When zincblende Sn0.5Ge0.5 is calculated with DFT (LDA) (remark: doubtful), the density of states within about 0.2 eV of the Fermi level is 0.045 states/eV per atom.

We ran DFT (r2SCAN) on CrPb2O5 (#12) (+1.6% uniaxial deformation along [100], cell otherwise fixed) (remark: without LO-TO splitting) and found that its highest zone-center phonon is 905 cm-1.

When TaVSi4 (P2) (+2% biaxial strain in the (100) plane) is calculated with DFT (LDA), the theoretical band gap is 0.00 eV.

When Mo2S2SeTe (#156) (ε_biax = -3% in the (0001) plane) is calculated with PBE+D3(BJ), the lattice constant a is 3.166 Å, the lattice constant c is 12.72 Å, the density is 6.954 g/cm³, the mean distance to the nearest neighbour is 2.461 Å, the shortest distance from Mo to its first shell of neighbours is 2.382 Å and the longest distance from Mo to its first shell of neighbours is 2.700 Å.